Calculations on a free-standing (100) film of 8 cation layers cut from tetragonal (P42/nmc) HfO2 (indexed on a 3.6 × 3.6 × 5.2 Å cell, with 1 × (3 O replaced by 2 N) on each face per 37 Å² cell) with HSE06 on r2SCAN+rVV10 geometries (remark: not checked against measurements) yield an energy of the crystal that it was cut from relative to the bulk monoclinic (P21/c) phase of 154.7 meV per cation. With HSE06 on r2SCAN+rVV10 geometries, we obtain for a free-standing (110) film of 6 cation layers cut from tetragonal (P42/nmc) ZrO2 (indexed on a 3.6 × 3.6 × 5.2 Å cell, with 1 × (O added as a peroxide) on each face per 26 Å² cell) (remark: not checked against measurements) an energy of the crystal that it was cut from relative to the bulk monoclinic (P21/c) phase of 95.3 meV per cation. Calculations on a vacuum-separated Hf0.5Zr0.5O2 (110) slab containing 7 cation planes and constructed from the tetragonal structure (space group P42/nmc) (indexed on a 3.6 × 3.6 × 5.2 Å cell, Hf and Zr in alternate planes, bare) with HSE06 on r2SCAN+rVV10 geometries (remark: not checked against measurements) yield an energy of the crystal that it was cut from relative to the bulk monoclinic (P21/c) phase of 124.8 meV per cation.